Computed values

a freestanding (101)-oriented ZrO2 thin film 8 cation layers thick, cut from the ferroelectric orthorhombic Pca2_1 phase ([001] polar axis, 1×2 in-plane cell, 3 OH⁻ per 74 Å² cell bound to the positive side, each balanced by one H⁺ bound to the negative side) was studied in one-shot HSE06 on r2SCAN+rVV10 orbitals and geometries (remark: not checked against measurements; sensitive to the arrangement of H; the k-mesh can miss a band edge), where its ionization potential of the positively poled surface equals 6.97 eV, its ionisation energy I of the surface with negative bound charge equals 6.05 eV, its electron affinity χ of the positively poled surface equals 2.29 eV, its electron affinity χ of the negatively poled surface equals 1.37 eV and its calculated band gap (counting any surface states) equals 4.68 eV.

an isolated slab with 6 metal-atom layers built from bulk antipolar Pbca HfO2 in the (100) orientation (hkl in the 10.0 × 5.2 × 5.0 Å cell setting, 4 H2O/26 Å² adsorbed on each face) was studied in HSE06 on r2SCAN+rVV10 geometries (remark: this method missed its lab check; some molecules are loosely bound and turn easily; sensitive to the arrangement of H; the k-mesh can miss a band edge), where its ionization energy (IE) from the bulk VBM to the mean vacuum level of the two faces equals 8.79 eV.

an isolated slab with 2 metal-atom layers built from bulk antipolar Pbca Hf0.5Zr0.5O2 in the (100) orientation (indices in the a, b, c = 10.0, 5.2, 5.1 Å setting, Hf/Zr alternating plane by plane, adsorbate-free) was studied in one-shot HSE06 on r2SCAN+rVV10 orbitals and geometries (remark: not checked against measurements; the k-mesh can miss a band edge), where its average ionization potential of the two surfaces equals 8.23 eV, its E_ea averaged over the two sides equals 2.82 eV and its calculated band gap (counting any surface states) equals 5.41 eV.